{"formula": "Hf2IrCo2", "case": "(100) film, about 10 Å thick (on the ordered crystal's own axes)", "xc": "DFT-HSE06", "computed band gap Eg [eV]": 0.00}
{"formula": "LaCuO3", "sg": "R-3c", "case": "Hf substituting for La, 1 in 8", "xc": "DFT-PBEsol", "density of states within about 0.4 eV of the Fermi energy [states/eV per atom]": 0.299}
{"formula": "BaCaPtAl", "sg": "R3m, #160", "case": "Sr_Ba, 1 in 7", "xc": "AM05", "density of states within about 0.4 eV of the Fermi energy [states/eV per atom]": 0.832}
{"formula": "SrAgCu2Sb2", "sg": "P-3m1", "case": "(10-10) surface, 11.4 Å film", "xc": "r²SCAN+SOC", "density of states within about 0.2 eV of the Fermi energy [states/eV per atom]": 0.425}
{"formula": "TaW4MoN6", "sg": "P3m1, #156", "case": "V_W (q = 0) (site 4 of 4), 48-atom cell", "xc": "DFT-HSE06", "density of states within about 0.4 eV of the Fermi energy [states/eV per atom]": 0.438}
{"formula": "Mg3Zn2CdS3Se3", "sg": "Cm, #8", "xc": "DFT-r2SCAN", "directionally averaged hole effective mass (harmonic mean) [m_0]": 0.524, "enthalpy of mixing ΔH_mix from the Cm end members MgZnSSe and MgCdSSe [meV/atom]": 7.382}
{"formula": "La4H8Br3Cl", "sg": "Pm, #6", "xc": "rev-vdW-DF2", "ΔHf [eV/atom]": -1.26}
{"formula": "ScZrRuFe", "sg": "F-43m, #216", "case": "Ta_Zr, 1 in 8", "xc": "PBEsol+DMFT", "largest long-lived d-shell local moment in the paramagnetic state [Bohr magnetons]": 0.365, "largest unscreened (instantaneous) d-shell local moment [Bohr magnetons]": 1.730}